CrMn3Ge4 in R3, -2.4% uniaxial strain along [0001]
functional: PBE
unit cell dimension a: 6.791 Å
unit-cell parameter c: 8.058 Å
calculated density: 7.854 g/cm^3
mean distance to the closest neighbouring atom: 2.418 Å
distance from chromium to the closest atom in its first coordination shell: 2.391 Å
distance from Cr to its farthest first-shell neighbor: 2.912 Å